BaMgVF6 (P-31m)
functional: r2SCAN+U
formation energy from the elements: -3.67 eV/atom

AcAgO2 (R-3m)
functional: r²SCAN
formation energy from the elements: -2.32 eV/atom

Ca6GaGeN2 (Fm-3m)
functional: GGA-PBEsol
net magnetization: 0.00 Bohr magnetons per atom

Ge5OSe4 (P-3)
functional: r2SCAN+rVV10
calculated minimum vertical gap between the valence and conduction bands: 0.32 eV

Al3OF7 (Pmn21)
functional: r²SCAN
net magnetization: 0.00 Bohr magnetons per atom

TlNiO3 (Pnma)
functional: r²SCAN
formation energy from the elements: -0.89 eV/atom

Fe3Sc2GaO9 (P-3c1)
functional: r2SCAN+U
K0: 189 GPa

Y2Co3Ru (R-3m), (20-25) surface
functional: r²SCAN
work function φ: 3.20 eV

inverse Heusler Fe2RhGe, (110) surface
functional: r²SCAN
surface formation energy: 1.70 J m⁻²

VRu3Si2 (P-3m1), (11-20) surface
functional: r²SCAN
work function φ: 4.74 eV

SnPo (Fm-3m)
functional: r2SCAN+rVV10
net magnetization: 0.00 Bohr magnetons per atom

Ti9Mn9Al2 (P42/m)
functional: GGA-PBEsol
volume per atom: 13.0 Å3/atom